Computed values

the product complex of the gas-phase ligand exchange PtCl2(CO)2 + In(CH3)3 → Pt(CH3)Cl(CO)2 + In(CH3)2Cl, singlet by ωB97M-V//ωB97X-D3(BJ) (remark: not checked against measurements) → ΔH_298 with respect to the isolated reactants -168.0 kJ mol⁻¹
reactant complex for gas-phase oxidative addition of SiH2Cl2 to RuH2(PF3)3 to give RuH2(SiH2Cl)Cl(PF3)3, singlet by PW6B95-D3(BJ)//ωB97X-D3(BJ) (remark: not checked against measurements) → ΔH_298 with respect to the isolated reactants -107.3 kJ mol⁻¹